{"formula": "BaRuGe3 (barium ruthenium germanide)", "sg": "I4mm", "xc": "r2SCAN meta-GGA", "Fermi-level density of states [per eV per atom]": 0.54}
{"formula": "Sr3Sm2PuN6 (strontium samarium plutonium nitride)", "sg": "C2/m", "xc": "r2SCAN shifted to the HSE06 gap", "long-wavelength limit of the optical refractive index n_∞": 2.73, "high-frequency relative permittivity": 7.45, "optical constant n at 589 nm": 2.76, "long-wavelength birefringence": 0.207, "birefringence value (Δn) at λ = 589 nm": 0.536, "optical absorption edge at 1 μm⁻¹ (direct transitions only) [eV]": 1.67}